DFT results

| compound | system | theory | remark | harm. freq. [1/cm] |
|---|---|---|---|---|
| β-Si3N4(0001) with 6.0 NH2 and 6.0 NH per nm² | gain peak (mostly the N-H stretch of hydrogen-bonded NH bonded to two Si; the lower in wavenumber of 2 such) in the infrared difference spectrum (after less before, reacting groups only, field normal to the surface, 20 cm-1 line width) of the step N-H* + SiH2I2 → N-SiH2I* + HI, 1.5 nm² cell | r2SCAN+rVV10 | such values missed their lab check in r2SCAN+rVV10; the product may have lower forms | 3223 |